{"formula": "neutral complex [Zr(C3H4O3)(OH)2(H2O)3] in water", "case": "pentagonal bipyramidal, singlet, ligand bound by 1 alcohol O and 1 carboxyl O; ligand, in any protonation state: L-lactate", "xc": "B3LYP-D4/C-PCM with 12 explicit outer waters", "mean bond length from Zr to the ligand's alcohol O [Å]": 2.063, "average Zr–O bond distance for coordinated carboxy groups [Å]": 2.186, "mean zirconium–oxygen distance for coordinated OH⁻ [Å]": 2.072, "mean Zr–O(water) bond distance [Å]": 2.319, "number of solute–outer water hydrogen bonds with the solute as donor": 7, "hydrogen-bond number NHB (donor: outer waters, acceptor: solute)": 7}
{"formula": "dication [Zr(C6H6O7)(H2O)5]²⁺ in water", "case": "square antiprismatic, singlet, ligand bound by 1 alcohol O and 2 carboxyl O, protonated at carboxyl O ×2; ligand, in any protonation state: citrate", "xc": "B3LYP-D4/C-PCM with 12 explicit outer waters", "mean bond length from Zr to the ligand's alcohol O [Å]": 2.066, "average Zr–O bond distance for coordinated carboxy groups [Å]": 2.244, "mean Zr–O(water) bond distance [Å]": 2.255, "number of solute–outer water hydrogen bonds with the solute as donor": 9, "hydrogen-bond number NHB (donor: outer waters, acceptor: solute)": 3}